We ran DFT (r2SCAN) on a dilute Al solute in Li15 Pd4 (I-43d) (remark: it replaces Li) and found that its heat of solution at saturation is 0.26 eV and its change of volume is -0.6 Å³ per solute atom. We ran DFT (r2SCAN) on a dilute Se solute in Ti2AlC MAX phase (P63/mmc) (remark: it replaces Al) and found that its heat of solution at saturation is 0.77 eV and its change of volume is -3.3 Å³ per solute atom.